SnGeRhVTe$_{6}$, free-standing 2D crystal, ε$_{biax}$ = +1.2% in plane
functional: PBEsol+U
remark: doubtful
IP: 5.05 eV

InS, free-standing 2D crystal, uniaxial strain of +0.75% in the sheet plane, transverse to the shortest primitive vector
functional: DFT-PBEsol
IP: 6.34 eV

MoO$_{3}$, free-standing 2D crystal, ε$_{biax}$ = +3% in plane
functional: rSCAN
IP: 9.11 eV

CdMnCl4, sheet, +2% uniaxial strain in its plane, at right angles to a shortest lattice vector
functional: DFT-PBEsol
IP: 6.19 eV

SnS, free-standing 2D crystal
functional: DFT (LDA)
IP: 4.61 eV

ordered In$_{0.5}$Ga$_{0.5}$Te, free-standing 2D crystal
functional: DFT (r2SCAN)
remark: doubtful
IP: 5.53 eV

Sn$_{2}$Pt$_{2}$S$_{4}$Te$_{3}$Se, free-standing 2D crystal
functional: revPBE
remark: doubtful
IP: 4.52 eV

Sn$_{6}$MgZnO$_{8}$, free-standing 2D crystal
functional: WC
remark: doubtful
IP: 4.89 eV